Calculated properties

compound	space group	functional	remark	mixing energy relative to Bi₂O₂Te and Bi₂O₂S in the I4/mmm structure [meV per atom]
Bi₄O₄TeS	Cmmm	r²SCAN	doubtful: the cell and its end members may not have kept one structure	20.54